Computed values

The band of the wag of SiH2 bonded to Cl and Ge (one mode per cell) at the reacting site after the step SiH3Cl(g) → SiH2Cl* + H* (at the two atoms of one dimer (bare Si and bare Ge)) on pristine Si(001)(2×1) (computational cell 2.4 nm² in area) was studied in DFT (PBEsol) (remark: not checked against measurements; the product may have lower forms), where its I_IR per cell (E ⊥ surface) equals 52 km/mol. The band of the bend of CH bonded to two C (the 9th highest in wavenumber of 9 such; one mode per cell) at the reacting site after the step O-H* + SiPh(OMe)3 → O-SiPh(OMe)2* + MeOH on (0001)-oriented α-Al2O3 with a hydroxylated surface (15.3 bridging OH sites/nm²) (computational cell 1.4 nm² in area) was studied in r2SCAN+rVV10 (remark: not checked against measurements; the product may have lower forms), where its I_IR per cell (E ⊥ surface) equals 38 km/mol. Within r2SCAN+rVV10, the band of the rock of CH3 bonded to Ga (the higher in wavenumber of 2 such; 2 modes per cell) at the reacting site after the step Hf-O-H* + GaMe3 → Hf-O-GaMe2* + CH4 (earlier: HfCl4 binds at O-H and loses Cl as HCl, then H2O replaces the grafted group's Cl with OH, releasing HCl (three times)) on α-cristobalite SiO2(101) surface with 4.9 single silanol groups per nm² (computational cell 1.6 nm² in area) (remark: not checked against measurements; the product may have lower forms) is found to have an I_IR per cell (E ⊥ surface) of 30 km/mol. The band of the symmetric Ru-C stretch of CH bonded to two C and Ru (one mode per cell) at the reacting site after the step RuCp2 → Ru(C5H5)* + C5H5* on adsorbate-free Al(111) (computational cell 1.1 nm² in area) was studied in rev-vdW-DF2 (remark: not checked against measurements; the product may have lower forms), where its I_IR per cell (E ⊥ surface) equals 0.0 km/mol. Within DFT (PBEsol), the band of the Zr-O stretch of O bonded to Hf and Zr (mixed with the antisymmetric Zr-O stretch of O bonded to Hf and three Zr; one mode per cell) at the reacting site before the step O-H* + O-HfCl3* → (O)2HfCl2* + HCl (earlier: HfCl4 binds at O-H and loses Cl as HCl) on hydroxylated m-ZrO2(-111) surface at a bridging OH coverage of 4.5 nm⁻² (computational cell 1.3 nm² in area) (remark: not checked against measurements; less sure, as it couples to atoms that were held) is found to have an I_IR per cell (E ⊥ surface) of 23 km/mol. The band of the rock of CH3 bonded to Si (mixed with the antisymmetric Si-C stretch of CH3 bonded to Si; the 3rd highest in wavenumber of 3 such; one mode per cell) at the reacting site before the step O-H* + O-SiMe2(NMe2)* → (O)2SiMe2* + HNMe2 (earlier: SiMe2(NMe2)2 binds at O-H and loses NMe2 as HNMe2) on amorphous InGaZnO4 with 6.9 OH per nm² (1.2 nm² cell) was studied in DFT (PBEsol) (remark: not checked against measurements; one small patch, and a learned potential made the glass), where its I_IR per cell (E ⊥ surface) equals 1.6 km/mol. Within DFT (PBEsol), the band of the antisymmetric N-C stretch of CH3 bonded to N (one mode per cell) at the reacting site after the step SiMe3(NMe2) → SiMe3* + NMe2* on bare InP(110) (1.5 nm² cell) (remark: not checked against measurements; the product may have lower forms; rough, from few k-points) is found to have an in-plane infrared intensity I_x + I_y per cell of 42 km/mol. The band of the in-plane vibration of H bonded to three Mo (mixed with the up-and-down vibration of H bonded to three Mo; the higher in wavenumber of 2 such; one mode per cell) at the reacting site after the step H2S → SH* + H* (H2S dissociates at a bond to H) on Mo(110) with 0.5 ML O in threefold hollows, (2×1) (computational cell 1.1 nm² in area) was studied in DFT (PBEsol) (remark: not checked against measurements; the product may have lower forms), where its I_IR per cell (E ⊥ surface) equals 0.6 km/mol. The band of the Si-N stretch of NH2 bonded to Si (mixed with the motion of the slab's own bonds; 4 modes per cell) at the reacting site before the step N-H* + HfCl4 → N-HfCl3* + HCl on amorphous Si3N4 with surface NH2 (4.3 nm⁻²) and NH (4.3 nm⁻²) (computational cell 1.2 nm² in area) was studied in DFT (PBEsol) (remark: not checked against measurements; one small patch, and a learned potential made the glass), where its I_IR per cell (E ⊥ surface) equals 36 km/mol. Within r2SCAN+rVV10, the band of the antisymmetric Ti-N stretch of N bonded to two C, Ir and Ti (mixed with the skeletal bend at N bonded to two C, Ir and Ti; one mode per cell) at the reacting site after the step Ti(NMe2)4 → Ti(NMe2)3* + NMe2* on adsorbate-free Ir(111) (computational cell 1.0 nm² in area) (remark: not checked against measurements; the product may have lower forms) is found to have an I_IR per cell (E ⊥ surface) of 0.2 km/mol. The band of the rock of CH2 bonded to O and Ru (mixed with the twist of CH2 bonded to O and Ru; one mode per cell) at the reacting site after the step OMe* → H2C=O* + H* (earlier: OMe is adsorbed alone) on adsorbate-free Ru(0001) (computational cell 1.0 nm² in area) was studied in r2SCAN+rVV10 (remark: not checked against measurements; the product may have lower forms), where its I_IR per cell (E ⊥ surface) equals 0.0 km/mol. The band of the torsion of CH3 bonded to N (mixed with the skeletal bend at Hf bonded to two Ge and three N; 4 modes per cell) at the reacting site after the step Hf(NMe2)4 → Hf(NMe2)3* + NMe2* on clean Ge(100)-p(2×2) with buckled dimers (computational cell 1.3 nm² in area) was studied in rev-vdW-DF2 (remark: not checked against measurements; the product may have lower forms), where its I_IR per cell (E ⊥ surface) equals 2.5 km/mol. The band of the twist of NH2 bonded to two Hf (mixed with the wag of NH2 bonded to two Hf; 2 modes per cell) at the reacting site before the step N-H* + MoO2Cl2 → N-MoO2Cl* + HCl on aminated m-HfO2(001) (bridging NH2: 3.8 nm⁻², bridging OH: 3.8 nm⁻²) (computational cell 1.1 nm² in area) was studied in DFT (PBEsol) (remark: not checked against measurements), where its I_IR per cell (E ⊥ surface) equals 2.2 km/mol. The band of the C-C stretch of CH bonded to two C (mixed with the C-C stretch of CH bonded to two C and Cu; bend of CH bonded to two C and Cu; one mode per cell) at the reacting site after the step RuCp2 → Ru(C5H5)* + C5H5* on adsorbate-free Cu(111) (computational cell 0.9 nm² in area) was studied in r2SCAN+rVV10 (remark: not checked against measurements; the product may have lower forms), where its I_IR per cell (E ⊥ surface) equals 0.0 km/mol.